Computed values

| Crystal | Symmetry | Case | Theory | Remark | Result |
|---|---|---|---|---|---|
| FeMoCo16 | No. 12 | - | PET-OMat-S (machine-learned potential) | - | ΔHf 0.04 eV/atom |
| Sr2Pt2Pd2P3 | No. 119 | - | r²SCAN | - | D(E) averaged from about 0.2 eV below to about 0.2 eV above EF 0.353 states/eV per atom |
| Ta2WAl | No. 123 | - | HSE | doubtful: it includes the strain energy of another functional's geometry | ΔHf -0.17 eV/atom |
| Ti5Co3Al2 | No. 123 | (1 1 0) surface, film thickness 4.0 Å | PET-OMat-S (machine-learned potential) | - | surface energy 1.62 J m⁻² |